{"formula": "gaseous SiF2I2⁻", "case": "doublet, anion of: difluorodiiodosilane", "xc": "ωB97X-D3(BJ)", "zero-point energy [eV]": 0.185, "lowest harmonic wavenumber [cm-1]": 68, "highest harmonic wavenumber [cm-1]": 844}
{"formula": "gaseous HfCp(OH)3⁺", "case": "doublet, cation of: (cyclopentadienyl)trihydroxohafnium", "xc": "ωB97X-D3(BJ)", "zero-point energy [eV]": 3.271}
{"formula": "gaseous Hf(SH)", "case": "name: (sulfanyl)hafnium", "xc": "ωB97X-D3(BJ)", "remark": "the neutral has a lower form", "zero-point energy [eV]": 0.212}
{"formula": "gaseous SiS2", "case": "name: silicon disulfide", "xc": "ωB97X-D3(BJ)", "zero-point energy [eV]": 0.119}
{"formula": "gaseous GaHMe2⁺", "case": "doublet, cation of: hydridodimethylgallium", "xc": "ωB97X-D3(BJ)", "zero-point energy [eV]": 2.079}
{"formula": "gaseous HfCl3(NHtBu)⁻", "case": "doublet, anion of: (tert-butylamido)trichlorohafnium", "xc": "ωB97X-D3(BJ)", "zero-point energy [eV]": 3.822}
{"formula": "gaseous ScMe2⁻", "case": "singlet, anion of: dimethylscandium", "xc": "ωB97X-D3(BJ)", "zero-point energy [eV]": 1.771}
{"formula": "gaseous InH(OH)2⁻", "case": "doublet, anion of: hydridodihydroxoindium", "xc": "ωB97X-D3(BJ)", "zero-point energy [eV]": 0.811, "lowest harmonic wavenumber [cm-1]": 96, "highest harmonic wavenumber [cm-1]": 3896}